- amorphous Si3N4 with 4.3 NH2 and 4.3 NH per nm² versus amorphous SiO2 with 4.1 OH per nm², initial uptake of dicarbonyl(cyclopentadienyl)(ethyl)ruthenium with no inhibitor, precursor at 10 Pa: transition-state theory on HSE06-D3(BJ)//r2SCAN+rVV10 (no better than guessing on published processes) (remark: r2SCAN+rVV10 missed its lab check on sticking probabilities; first steps on ideal surfaces, not a film's selectivity; one patch of a glass that a learned potential made; the slab has a lower form; this approach missed its lab check on selectivity; uptake on SiO2 is rough) log10 of the uptake rate on Si3N4 over that on SiO2 (150 °C) -5.1, log10 of the uptake rate on Si3N4 over that on SiO2 (250 °C) -5.4